Task: estimate the GGA-PBEsol result for TlSbF<sub>4</sub> in C2, No. 5 (remark: doubtful: two programs disagree under PBEsol).
Answer: directionally averaged hole effective mass (harmonic mean) 2.375 m_0, Poisson's ratio (Hill) 0.330, transverse acoustic velocity v<sub>T</sub> in polycrystalline form 0.979 km/s and Debye temperature from elastic constants 122.1 K

Q: What does LAK give for VSc<sub>2</sub>PO<sub>8</sub> in I-4m2, No. 119 (at 1.5 GPa)?
A: The directionally averaged hole effective mass (harmonic mean) is 5.052 m_0.

Task: estimate the GGA-PBEsol result for ThCs<sub>2</sub>Br<sub>6</sub> in Fm-3m, No. 225 (remark: doubtful).
Answer: directionally averaged hole effective mass (harmonic mean) 1.484 m_0

Q: What does TASK give for SnZnSSe in P3m1 (+1% biaxial strain in the (0001) plane)?
A: The directionally averaged hole effective mass (harmonic mean) is 0.512 m_0.

Task: estimate the r2SCAN+D3(BJ) result for C<sub>26</sub>H<sub>10</sub>F<sub>2</sub>N<sub>4</sub>S<sub>2</sub> in P-1, No. 2 (at 3 GPa) (remark: doubtful: the cell isn't fully relaxed).
Answer: directionally averaged hole effective mass (harmonic mean) 1.281 m_0

Q: What does TASK give for K2NiF4-type calcium orthogermanate (-1.5% biaxial strain in the (001) plane)?
A: The directionally averaged hole effective mass (harmonic mean) is 1.358 m_0.

Task: estimate the r²SCAN result for ZnPb<sub>4</sub>Se<sub>2</sub>Te<sub>3</sub> in I4mm, No. 107 (remark: doubtful: the gap is so narrow that the bands may be inverted).
Answer: directionally averaged hole effective mass (harmonic mean) 0.261 m_0

Q: What does GGA-PBEsol give for Mg<sub>2</sub>Pb<sub>2</sub>S<sub>3</sub>Se in R3m, No. 160?
A: The directionally averaged hole effective mass (harmonic mean) is 0.307 m_0.